At the HSE06 level, ZrGeO4 (I41/a) (+1.5% biaxial strain in the (001) plane) shows a lowest optical phonon at the zone centre (negative if imaginary) of 172.2 cm⁻¹.